Computed values

| formula | space group | system | functional | result |
|---|---|---|---|---|
| rhombohedral La4Zn2In | #166 | La_Zn^×, 28 atoms/cell | HSE06 | density of states within about 0.4 eV of the Fermi level 0.795 states/eV per atom |
| UNi2Sn | Fm-3m | neutral Sn vacancy, 32-atom cell | HSE06 | density of states within about 0.4 eV of the Fermi level 0.532 states/eV per atom; spin polarisation near the Fermi level 33.63 %; net spin moment of the cell 15.23 μB; largest spin moment on one atom 1.876 μB |
| monoclinic La2Pd7PtAl6 | #6 | - | WC | density of states within about 0.4 eV of the Fermi level 0.477 states/eV per atom |
| Ta6WMo5 | Immm | Sc substituting for Ta (next to 7 Mo and 1 W), 8.33% Sc | r2SCAN | density of states within about 0.4 eV of the Fermi level 0.865 states/eV per atom |
| Pt5SSe4Te5 | P3m1 | P substituting for Se (site 4 of 4), 1 in 12 | HSE06+D3(BJ) | density of states within about 0.4 eV of the Fermi level 0.263 states/eV per atom |
| CaLa5S8 | I-4 | neutral Ca-on-La antisite (site 1 of 2), 28-atom cell | r2SCAN | density of states within about 0.4 eV of the Fermi level 0.481 states/eV per atom |
| orthorhombic Sr2Rh5Sb4 | #69 | - | HSE06 | density of states within about 0.4 eV of the Fermi level 0.410 states/eV per atom |
| tetragonal Mg4LaGa3 | #123 | Ga_Mg^×, 32 atoms/cell | PBEsol | density of states within about 0.4 eV of the Fermi level 0.340 states/eV per atom |
| trigonal Ni6BSi2 | #157 | Ga_Si, sublattice concentration 1/6 | optB88-vdW | density of states within about 0.4 eV of the Fermi level 0.504 states/eV per atom |
| cubic AgCu4Sn | #216 | Vac_Cu^×, 24 atoms/cell | PBEsol | density of states within about 0.4 eV of the Fermi level 0.380 states/eV per atom |
| tetragonal Hf2Ge | #140 | Ru_Hf, sublattice concentration 1/16 | LDA | density of states within about 0.4 eV of the Fermi level 0.520 states/eV per atom |
| hafnium indium carbide MAX phase | #194 | Vac_C^×, 32 atoms/cell | r2SCAN | density of states within about 0.4 eV of the Fermi level 0.309 states/eV per atom |
| cubic Cs2PbPdCl6 | #225 | Vac_Cl^×, 40 atoms/cell | r2SCAN | density of states within about 0.4 eV of the Fermi level 0.333 states/eV per atom |
| tetragonal RuPtNi2Al4 | #123 | Au_Ni (site 1 of 2), sublattice concentration 1/8 | HSE06 | density of states within about 0.4 eV of the Fermi level 0.286 states/eV per atom |
| tetragonal Hf2ZrAl | #123 | Si_Al, sublattice concentration 1/8 | r2SCAN-L | density of states within about 0.4 eV of the Fermi level 0.857 states/eV per atom |
| trigonal LuCuZnAs2 | #156 | - | r2SCAN | density of states within about 0.4 eV of the Fermi level 0.054 states/eV per atom |